First-principles data

crystal & space group & case & method & remark & result \\
\hline
tetragonal SrCaBi intermetallic & I4/mmm, no. 139 & - & DFT (PBE) & without LO-TO splitting & highest phonon wavenumber at q = 0 (without LO–TO splitting) 162 cm⁻¹ \\
orthorhombic hafnium silicide (HfSi) & Cmmm, no. 65 & lattice parameters set to TiSi values & optB88-vdW & - & computed band gap E_g 0.00 eV \\
iron bromide (FeBr2) & - & free-standing 2D crystal, ε_biax = +4% in plane & DFT (LDA) & - & magnetization M 1.33 μ_B/atom \\
trigonal mercury zinc sulfide (HgZnS2) & P3m1, no. 156 & -2.4% biaxial strain parallel to (0001) & DFT (PBEsol) & - & perpendicular strain ε_⊥ along the (0001) normal 1.815 % \\